Simulation summary

- cubic CoCs3H6 [Fm-3m, cubic], neutral vacant cesium site (Va_Cs) (6-fold site), 30-atom supercell, elemental reference states: DFT-HSE06 (remark: doubtful: it includes the strain energy of another functional's geometry) defect formation energy 1.3 eV
- Y2Au3AgGa4 [P-4m2], neutral Au vacancy (5-fold site), 30-atom cell, from the pure elements: DFT-HSE06 (remark: doubtful: it includes the strain energy of another functional's geometry) defect formation energy 1.3 eV
- orthorhombic CHf3N5Zr3 [Pmm2, orthorhombic], neutral vacant nitrogen site (Va_N) (site 4 of 5), 24-atom supercell, elemental reference states: r2SCAN+rVV10 (remark: doubtful: it includes the strain energy of another functional's geometry) defect formation energy 4.0 eV
- SrCaSiO4 [P21/m], neutral Li interstitial, 28-atom cell, from the pure elements: optB88-vdW (remark: doubtful: it includes the strain energy of another functional's geometry) defect formation energy 1.3 eV
- InGa6P7 [R3], neutral Ga vacancy (site 2 of 2), 28-atom cell, from the pure elements: DFT (LDA) (remark: doubtful: it includes the strain energy of another functional's geometry) defect formation energy 4.6 eV
- tetragonal Ca8Y [I4/mmm, tetragonal], neutral vacant calcium site (Va_Ca) (next to 10 Ca and 2 Y), Ca-rich case, periodic cell with 27 atoms: SevenNet-l3i5 (machine-learned potential) defect formation energy 0.8 eV
- cubic AlSe8V4 [F-43m, cubic], neutral interstitial boron atom (B_i), 26-atom supercell, elemental reference states: PET-OMat-S (machine-learned potential) defect formation energy 1.9 eV
- tetragonal C5GeSi6 [P-4m2, tetragonal], neutral interstitial lithium atom (Li_i), 48-atom supercell, elemental reference states: PET-OMat-S (machine-learned potential) defect formation energy 0.6 eV